With r²SCAN+rVV10, we obtain for the etch step (*Ge)3GeBr + Cl2(g) → (*Ge)2GeBrCl + *GeCl (Cl2 breaking the Ge-Ge back bond) on Ge(111) capped by a monolayer of Br, one on each topmost Ge (1.25 nm² supercell) (remark: not checked against measurements; other bonds change too) a ΔE from the separated reactants to the product of -0.14 eV.
Calculations on the reaction Ga(CH3)3(g) → Ga(CH3)2* + CH3* (dissociative adsorption; Ga(CH3)2 goes to the Sb atom and CH3 to the Al atom) at two bonded surface atoms (bare Al and bare Sb) on clean AlSb(110) (1.61 nm² cell) with r²SCAN+rVV10 (remark: not checked against measurements) yield a ΔE$_{rxn}$ from the separated reactants to the product of -1.52 eV.
With rev-vdW-DF2 on r²SCAN+rVV10 geometries, we obtain for the reaction B-C + HBr → B-Br + H-C of one molecule with one B-C bond in amorphous SiBCN with 8% H (modelled as Si28B24N54C8H10) (at one 1.61 Å bond picked for a low transition state and for a low product, with the attacked B bonded to 2 N and 1 C, and the leaving C to 4 B at angles of 109°, 111° and 118° to the bond) (remark: the same calculation in r2SCAN+rVV10 missed its lab check on reaction energies; the glass is a bond-switching model; this glass's gap and easiest reactions may be those of defects) an energy of the product minus that of the free molecule plus the empty glass of -1.22 eV.
With RPBE//rev-vdW-DF2, we obtain for the reaction MoCp(CO)(NO)* → Mo(CO)(NO)* + (Cp)* on Mo(111) (remark: this method puts whole depositions too far uphill) a reaction energy E$_{rxn}$, non-interacting separate adsorbates of -0.06 eV.
With r²SCAN+rVV10//rev-vdW-DF2, we obtain for the surface reaction CH$_{3}$C(O)$_{2}$CHC(CH$_{3}$)O(ads) → acac(ads) + O(ads) on Rh(100) (acac: acetylacetonate) (remark: not checked against measurements) a reaction energy E$_{rxn}$, non-interacting separate adsorbates of -0.58 eV.
With r²SCAN+rVV10//rev-vdW-DF2, we obtain for the reaction Ni(EtCp)2* + H* → Ni(EtCp)* + EtCpH* on Al-terminated NiAl(100) (EtCpH: 1-ethylcyclopentadiene) (remark: this method puts whole depositions too far uphill) a reaction energy E$_{rxn}$, non-interacting separate adsorbates of -3.45 eV.
Calculations on the etch step (*Si)2(*SiF)SiF → the surface without it + SiF2(g) (SiF2 leaving, with its neighbour's F; doped with P; P in place of a subsurface Si, two bonds from the site) on Si(100)-(2×1), with one F on each dimer atom (1.18 nm² cell) with HSE06-D3(BJ)//r²SCAN+rVV10 (remark: r2SCAN+rVV10 missed its lab check on desorption; a state is metallic, and so sensitive to the k-mesh; for the first to leave a perfect terrace; for very heavy doping, and the dopant's effect is uncertain by about 0.1 eV; its electronic state is in doubt) yield an energy of reaction to form the isolated products of 4.30 eV.
With RPBE//rev-vdW-DF2, we obtain for CH$_{2}$CHCHCH* + O* -> CH$_{2}$CHCCH* + OH* on Ir (100) (remark: not checked against measurements) a reaction energy E$_{rxn}$, non-interacting separate adsorbates of -0.33 eV.
Calculations on the reaction Al-N + CH3OH → Al-OCH3 + H-N of one molecule with one Al-N bond in amorphous AlN (lowest found in a search over such bonds) with PBE0-D3(BJ) on r²SCAN+rVV10 geometries (remark: the same calculation in r2SCAN+rVV10 missed its lab check on reaction energies; a learned potential made the glass; the search is unsure in glasses with a metal) yield an energy of the product minus that of the free molecule plus the empty glass of 0.68 eV.
With ωB97M-V//r²SCAN+rVV10, we obtain for the reaction SiCl3* → SiCl2* + Cl* (further dissociation; following Si2Cl6 → SiCl3* + SiCl3*; the grafted Si is bonded to one O of the surface; SiCl3 = trichlorosilyl) on bare monoclinic HfO2(-111) (1.31 nm² cell) (remark: not checked against measurements) a reaction energy (ΔE$_{rxn}$) of -0.02 eV and an E$_{rxn}$ to the product, at the best site located of -0.36 eV.
Calculations on the reaction cyclo[C(CH2)CHCHCHCH]* → cyclo[C(CH2)CCHCHCH]* + H* on Si-terminated ZrSi2(021) (axes c < a < b) with rev-vdW-DF2 (remark: not checked against measurements) yield a reaction energy E$_{rxn}$, non-interacting separate adsorbates of -0.52 eV.
Calculations on the reaction S-S + H2O → S-OH + H-S of one molecule with one S-S bond in amorphous GeS2 (at one 2.06 Å bond picked for a low transition state, with the attacked S bonded to 1 S and 1 Ge, and the leaving S to 1 S and 1 Ge at an angle of 100° to the bond) with r²SCAN+rVV10 (remark: this method missed its lab check on reaction energies; a learned potential made the glass) yield an energy of the product minus that of the free molecule plus the empty glass of 0.86 eV.
Calculations on iodine loss from adsorbed SiIOH (SiIOH* → SiOH* + I*) on the Mo/Si-terminated (110) slab of tetragonal MoSi$_{2}$ with r²SCAN+rVV10//rev-vdW-DF2 (remark: not checked against measurements) yield a reaction energy E$_{rxn}$, non-interacting separate adsorbates of -0.26 eV.
Calculations on the reaction Sc(cyclo[CCHCHCHCH])* → Sc* + cyclo[CCHCHCHCH]* on Sc/Si-terminated ScSi(010) (axes c < a < b) with RPBE//rev-vdW-DF2 (remark: this method puts whole depositions too far uphill) yield a reaction energy E$_{rxn}$, non-interacting separate adsorbates of 1.32 eV.
With r²SCAN+rVV10, we obtain for the etch step CCl4(g) → CCl (on 3 Ti) + 3 Cl (each on 3 Ti) (CCl4 breaking its C-Cl bond) on Ti-terminated TiN(111) surface, free of adsorbates (0.93 nm² supercell) (remark: not checked against measurements; its electronic state is in doubt; r2SCAN+rVV10's magnetism here may be an artefact) a ΔE from the separated reactants to the product of -12.12 eV.
Calculations on the etch step *GaF + HF(g) → *GaF-F + H (on 1 As) (HF splitting its H-F bond; once the site has reacted with 1 HF) on bare GaAs(110) (1.35 nm² cell) with RPBE//r²SCAN+rVV10 (remark: not checked against measurements; other bonds change too; the product isn't quite the equation's) yield a reaction energy ΔE$_{r}$ (product relative to isolated reactants) of -0.28 eV.
With rev-vdW-DF2, we obtain for the surface reaction SiFN(CH$_{3}$)$_{2}$(a) → N(CH$_{3}$)$_{2}$(a) + SiF(a) on NiSi(010) terminated by both Ni and Si atoms (cell with b < a < c) (remark: not checked against measurements) a reaction energy E$_{rxn}$, non-interacting separate adsorbates of 0.16 eV.
With rev-vdW-DF2, we obtain for the reaction AlH(CH3)2* → Al(CH3)2* + H* on Al/Sc-terminated Al3Sc(111) precovered with 2.5 (MeCp) per nm² (2.03 nm² cell) (remark: this method puts whole depositions too far uphill; the surface itself rearranges; the layer rearranges into a higher form than its reference, and a lower one may exist; may include a further rebuilding of the surface) a reaction energy E$_{rxn}$, non-interacting separate adsorbates of -0.14 eV.
With rev-vdW-DF2//r²SCAN+rVV10, we obtain for the reaction I* + H* → HI(g) (recombinative desorption) at neighbouring atoms of two dimers in one row (Ge-I and Sn-H) on otherwise H-covered Ge(001)-2×1 (2.56 nm² cell) (remark: not checked against measurements) a reaction energy with products at infinite separation of 1.82 eV.
Calculations on the reaction H2O* → OH* + H* on Si/Ti-terminated Ti5Si3(0001) with r²SCAN+rVV10//rev-vdW-DF2 (remark: not checked against measurements; run without spin, with rev-vdW-DF2's change with spin added; the program warned about an electronic state) yield a reaction energy E$_{rxn}$, non-interacting separate adsorbates of -2.92 eV.
With optB88-vdW//rev-vdW-DF2, we obtain for conversion of the ring species cyclo[CH$_{2}$CH$_{2}$CH$_{2}$CH$_{2}$CH$_{2}$CH$_{2}$CH$_{2}$CH]* to cyclo[CH$_{2}$CH$_{2}$CH$_{2}$CH$_{2}$CH$_{2}$CH$_{2}$CHCH]* with release of H* onto Pt(111) (remark: not checked against measurements) a reaction energy E$_{rxn}$, non-interacting separate adsorbates of -0.31 eV.
Calculations on the reaction Si-N + CH3OH → Si-OCH3 + H-N of one molecule with one Si-N bond in amorphous SiOCN network in which 11% of the atoms are hydrogen (simulation cell Si$_{40}$O$_{40}$N$_{18}$C$_{10}$H$_{14}$) (N bound to 3 Si is displaced from Si with 2 O and 2 N ligands, at a single representative 1.72 Å bond forming Si–N–Si angles of 122° and 127°) with r²SCAN+rVV10 (remark: this method missed its lab check on reaction energies; the glass is a bond-switching model; other bonds change too; the attacked bond doesn't fully break) yield an energy of the product minus that of the free molecule plus the empty glass of 0.96 eV.
With RPBE//r²SCAN+rVV10, we obtain for the reaction BH2* → BH* + H* (decomposition of an adsorbed fragment; the group's H moves to a surface Si atom that is two bonds from its site) at two neighbouring atoms of a step's edge (Si-BH2 and bare Si) on otherwise H-covered 4H-SiC(000-1) with bilayer steps (2.62 nm² cell) (remark: not checked against measurements) a reaction energy (ΔE$_{rxn}$) of 0.62 eV.
Calculations on the reaction Al-O + NH3 → Al-NH2 + H-O of one molecule with one Al-O bond in a-LaAlO$_{3}$ (at a representative 1.79 Å Al–O bond, with the attacked Al coordinated by 4 O, and the leaving O by 2 Al and 1 La at 93° and 126° to that bond) with r²SCAN+rVV10 (remark: this method missed its lab check on reaction energies; a learned potential made the glass; other bonds change too; the search is unsure in glasses with a metal; the attacked bond doesn't fully break; includes a lasting rearrangement of the glass) yield an energy of the product minus that of the free molecule plus the empty glass of 1.14 eV.
With RPBE//r²SCAN+rVV10, we obtain for the ligand transfer F* + AlCl3 → Cl* + AlFCl2, which hands Cl to a top Mg atom (originally bonded to 5 F) on MgF$_{2}$(110) (1.58 nm² supercell) (remark: not checked against measurements; the ligand ends on another atom) a reaction energy from the most strongly bound state found to the separated products of 1.29 eV.
With rev-vdW-DF2, we obtain for the reaction Al(CH3CH(CH2)CH3)2(Cp)* → Al(CH3CH(CH2)CH3)(Cp)* + CH3CH(CH2)CH3* on Al-terminated Ni2Al3(10-11) (remark: this method puts whole depositions too far uphill; an adsorbate's ring lies on the surface, and has nearly left its metal) a reaction energy E$_{rxn}$, non-interacting separate adsorbates of -0.32 eV.
With ωB97M-V//r²SCAN+rVV10 with a CCSD(T) cluster correction, we obtain for the etch step (*NH)3SiF + HF(g) + HF(g) → (*NH)2SiF2 + *NH2 + HF(g) (HF breaking the Si-N back bond, with a second HF as the proton's relay; NH in place of three of the site's O neighbours) on hydroxylated α-cristobalite SiO$_{2}$(101) surface with a single-silanol density of 4.9 OH/nm² (1.63 nm² supercell) (remark: not checked against measurements) an energy of the separated products relative to the separated reactants of -0.41 eV and a ΔE$_{rxn}$ (separated reactants → adsorbed products, before desorption) of -0.86 eV.
Calculations on the reaction Al(N(CH3)2)(iPr-amd)* → Al(iPr-amd)* + N(CH3)2* on Al/Cu-terminated θ-CuAl2(101) (iPr-amd: N,N'-diisopropylacetamidinate) with r²SCAN+rVV10//rev-vdW-DF2 (remark: this method puts whole depositions too far uphill) yield a reaction energy E$_{rxn}$, non-interacting separate adsorbates of 0.53 eV.
With PBE0-D3(BJ) on r²SCAN+rVV10 geometries, we obtain for the reaction Ti-O + H2S → Ti-SH + H-O of one molecule with one Ti-O bond in a-TiO$_{2}$ (search over bonds of this kind, lowest result) (remark: the same calculation in r2SCAN+rVV10 missed its lab check on reaction energies; a learned potential made the glass; the search is unsure in glasses with a metal; the attacked bond doesn't fully break; includes a lasting rearrangement of the glass) an energy of the product minus that of the free molecule plus the empty glass of -0.25 eV.
With r²SCAN on r²SCAN+rVV10 geometries, we obtain for the reaction Sr-O + HF → Sr-F + H-O of one molecule with one Sr-O bond in amorphous SrTiO3 (at one 2.59 Å bond picked as typical, with the attacked Sr bonded to 7 O, and the leaving O to 1 Ti and 3 Sr at angles of 106°, 110° and 118° to the bond) (remark: the same calculation in r2SCAN+rVV10 missed its lab check on reaction energies; a learned potential made the glass; other bonds change too; the search is unsure in glasses with a metal; the molecule falls apart with no barrier; the attacked bond doesn't fully break) an energy of the product minus that of the free molecule plus the empty glass of -0.71 eV.
With r²SCAN+rVV10, we obtain for the reaction Mg-O + NH3 → Mg-NH2 + H-O of one molecule with one Mg-O bond in a-CaMgSi$_{2}$O$_{6}$ (one 1.97 Å bond taken as a low-product site, its attacked Mg bound to 4 O and its leaving O bound to 1 Si and 2 Mg at 112° and 125° to the bond) (remark: this method missed its lab check on reaction energies; a learned potential made the glass; other bonds change too; the search is unsure in glasses with a metal; the attacked bond doesn't fully break) an energy of the product minus that of the free molecule plus the empty glass of 0.18 eV.
With PBE0-D3(BJ) on r²SCAN+rVV10 geometries, we obtain for the reaction Ga-O + HCl → Ga-Cl + H-O of one molecule with one Ga-O bond in a-Ga$_{2}$O$_{3}$ (for cleavage of one 1.84 Å bond selected for a low transition-state energy, where the attacked Ga has 4 O neighbors and the departing O has 3 Ga neighbors, with angles of 94° and 118° to the bond at that O) (remark: the same calculation in r2SCAN+rVV10 missed its lab check on reaction energies; a learned potential made the glass; other bonds change too; the search is unsure in glasses with a metal; the molecule splits at another bond first; the attacked bond doesn't fully break) an energy of the product minus that of the free molecule plus the empty glass of -0.48 eV.